First-principles data

formula	system	method	remark	ionization potential (IP) [eV]
InGaSe2	sheet, two layers, parallel, Se over Ga	DFT-LDA	doubtful	5.53
PbZnSeTe	sheet, two layers, turned 180°, Se over a hollow	vdW-DF3-opt1	doubtful	5.43
Po2Bi2S	isolated sheet	r²SCAN+D4	-	5.09
Ga2TeSe	isolated sheet, two layers, turned 180°, Se over Te	HSEsol	doubtful	5.25
BSe	isolated sheet, two layers, turned 180°, Se over Se	DFT-LDA	-	5.77
PbAt2	isolated sheet, two layers, parallel, At over a deeper At	PBEsol+SOC	-	5.14
Sc2Se3	isolated sheet	r²SCAN+D3(BJ)	-	6.67
Ag2BrI	sheet, two layers, turned 180°, I over Br	HSE06@PBE	doubtful	6.76
Sb2S2Te	isolated sheet, two layers, parallel, S over S	rev-vdW-DF2	-	6.00
CrSCl	isolated sheet, two layers, turned 180°, Cl over Cr	HISS	doubtful	8.50
NiO2	isolated sheet, two layers, turned 180°, O over O	HSE06+D3	-	9.71
GaSe	isolated sheet, two layers, parallel, Se over Se	HSEsol	-	6.11
LuOBr	isolated sheet, two layers, parallel, Br over Lu	DFT-LDA	-	7.29
CaMgSbI	isolated sheet, two layers, parallel, I over Ca	r2SCAN meta-GGA	-	5.43
HfSSe	isolated sheet, two layers, parallel, Se over Hf	r²SCAN+D3(BJ)	doubtful	5.99
GaAlSeS	sheet, two layers, parallel, Se over Se	rVV10	doubtful	5.17
NbS2H	isolated sheet	r²SCAN+rVV10	-	6.92
Te2Se	isolated sheet, two layers, turned 180°, Te over Te	HSE06+D3	doubtful	5.94
SnHgSe2	isolated sheet, two layers, parallel, Se over Se	HISS	doubtful	4.44
Te2As2S	isolated sheet	HSE06+D3	-	5.15
SrH2S2	sheet, two layers, parallel, H over S	PBEsol+D3(BJ)	-	5.22
Mg2Ga2S5	isolated sheet, two layers, parallel, S over Ga	HSE06+D3	-	6.10
SiP	isolated sheet	HSEsol	-	6.47